Within PET-MAD-S 1.6 (machine-learned potential), tetragonal BaCdAsF [No. 129] is found to have a formation energy of -2.11 eV/atom.

monoclinic AgCu2Al5 [No. 8] was studied in PET-OMat-S (machine-learned potential), where its formation energy equals -0.08 eV/atom.

Within revTPSS, tetragonal Hf4SnBN4 [No. 87] is found to have a formation energy of -1.16 eV/atom.

Within GGA-PBEsol, monoclinic ordered Hg0.5Mg0.5S0.75Te0.25 [No. 8] is found to have a formation energy of -0.66 eV/atom.